Calculated properties

When Ba2Au2In3 (space group C2/m) is calculated with r2SCAN, the Vzz(Au) is 16.2 ×10²¹ V/m² and the asymmetry parameter η of the Au EFG tensor is 0.28.
When Co5Si2B (space group I4/mcm, No. 140) is calculated with r2SCAN with spin–orbit coupling, the orbital contribution to the B magnetic moment with spins oriented along the c axis is -0.003 Bohr magnetons and the orbital contribution to the B magnetic moment with spins oriented along the a axis is -0.001 Bohr magnetons.
We ran r2SCAN on Ti4VIr3 (space group I4/mmm, No. 139) and found that its universal anisotropic index is 0.06.
When lithium strontium phosphate (LiSrPO4) (space group P61, No. 169) is calculated with r2SCAN, the u_rms,∥c(O, 298 K) is 0.103 Å and the 298 K rms displacement ⟨u_⊥c²⟩^(1/2) of oxygen atoms is 0.103 Å.
We ran HSE06 on Ge vacancy in Li2CaGeO4 (space group I-42m) (remark: further charges may be stable) and found that its transition level ε(2−/4−) measured from the VBM is 3.71 eV and its transition level ε(2−/4−) measured down from the CBM is 2.46 eV.
We ran r2SCAN+rVV10 on the 197Au Mössbauer spectrum of CsAuI2 (space group C2/m) and found that its QS(Au) is -4.08 mm/s, its Vzz(Au) is -38.0 ×10²¹ V/m² and its asymmetry parameter η of the Au EFG tensor is 0.28.
When conduction electrons in calcium aluminum pentahydride (CaAlH5) (space group P21/c, No. 14) is calculated with HSE06 with spin–orbit coupling, the thermopower S with 1e+21 carriers/cm³ at 300 K is -15 μV/K.
We ran HSE06 on Rb3Ce2CrS6 (space group C2/m, No. 12) and found that its calculated bandgap is 2.46 eV.
When TiFeIr6 (space group P4/mmm, No. 123) is calculated with r2SCAN with spin–orbit coupling, the magnetocrystalline anisotropy coefficient is 3.34 MJ/m³ and the magnetocrystalline anisotropy energy is 2.3 meV per magnetic atom.
When CrP4O12 (space group P21, No. 4) is calculated with r2SCAN+U shifted to the HSE06 gap, the real part of the complex refractive index at 589 nm is 1.11.
When IrH2F6 (space group P21/c, No. 14) is calculated with r2SCAN+rVV10 shifted to the HSE06 gap, the photon energy at which the direct absorption coefficient reaches 10 μm⁻¹ is 5.13 eV.
When a Nb-for-Hf substitution (Nb(Hf)) in KHfS2F (space group P21/m, No. 11) (at the allowed chemical potentials that minimize its formation energy) is calculated with r2SCAN with HSE06 band edges, the ΔHf (EF = E_VBM + Eg/2) is 0.59 eV.
When Cu2HgGeTeSe3 (space group Cm) is calculated with GW (G0W0@HSE06), the calculated lowest direct bandgap is 0.58 eV.
When BaScCo4P4 (space group P4/mmm, No. 123) is calculated with r2SCAN with spin–orbit coupling, the orbital contribution to the Co magnetic moment with spins oriented along the c axis is 0.016 Bohr magnetons, the orbital contribution to the Sc magnetic moment with spins oriented along the a axis is 0.007 Bohr magnetons and the orbital contribution to the Co magnetic moment with spins oriented along the a axis is 0.013 Bohr magnetons.
When electrons in W2MoS6 (space group P3m1) is calculated with HSE06 with spin–orbit coupling, the max. power factor/τ (Seebeck magnitude ≥ 100 μV/K, T = 300 K) is 5.7 ×10¹⁰ W/(m K² s) and the max. power factor/τ (Seebeck magnitude ≥ 100 μV/K, T = 600 K) is 30 ×10¹⁰ W/(m K² s).
When LaAsO3 (space group P21/c) is calculated with r2SCAN, the electron polaron effective mass is 4.1 m₀.
When K2AgAuO4 (space group Amm2) is calculated with r2SCAN, the Vzz(Ag) is 3.94 ×10²¹ V/m², the asymmetry parameter η of the Ag EFG tensor is 0.01, the Vzz(Au) is -11.9 ×10²¹ V/m², the asymmetry parameter η of the Au EFG tensor is 0.79, the magnitude of the Au quadrupole coupling constant is 157 MHz and the highest Au NQR frequency is 86.4 MHz.
When a Mn-for-Nb substitution (Mn(Nb)) in Wadsley–Roth Nb9O21(PO4) (space group I-4, No. 82) (on the 8g position, fractional coordinates 0.11, 0.22, -0.01) is calculated with r2SCAN with HSE06 band edges (remark: further charges may be stable; By its imaginary polar vibration the perfect crystal would distort at 0 K, and these numbers are for the undistorted form), the transition level ε(2+/−) measured from the VBM is 0.91 eV, the transition level ε(2+/−) measured down from the CBM is 2.78 eV and the transition level ε(−/2−) measured down from the CBM is 1.20 eV.
When conduction electrons in hexagonal copper(II) sulfide is calculated with HSE06 with spin–orbit coupling, the thermopower S with 1e+21 carriers/cm³ at 300 K is 7 μV/K.
When Ag2CdSiTeS3 (space group Cm, No. 8) is calculated with r2SCAN, the Ag a-axis RMS displacement at 298 K is 0.181 Å, the rms displacement u_rms of Ag along [010] at T = 298 K is 0.209 Å, the u_rms,∥c(Ag, 298 K) is 0.168 Å, the Cd a-axis RMS displacement at 298 K is 0.134 Å, the rms displacement u_rms of Cd along [010] at T = 298 K is 0.143 Å and the u_rms,∥c(Cd, 298 K) is 0.151 Å.
When NiMnSe4 (space group P2/m, No. 10) is calculated with r2SCAN with spin–orbit coupling, the manganese orbital moment m_orb for the [−0.45 0 1] spin direction is 0.029 Bohr magnetons and the μ_orb of Mn (spins ∥ b) is 0.022 Bohr magnetons.
When Yb3Si5 on top of GaAs(001) is calculated with r2SCAN, the interface energy per unit area is -0.24 J m⁻².
We ran r2SCAN with HSE06 band edges on an Al-for-Ti substitution (Al(Ti)) in tetragonal perovskite lead titanate (at the allowed chemical potentials that minimize its formation energy) (remark: further charges may be stable) and found that its formation energy in the -1 charge state with the Fermi level at the valence band maximum is 1.71 eV.
We ran HSEsol on rhombohedral bismuth selenide and found that its ΔEf is -0.40 eV atom⁻¹. When it is measured, the formation enthalpy is -33.45 kcal/mol (298 K, thermochemical measurement).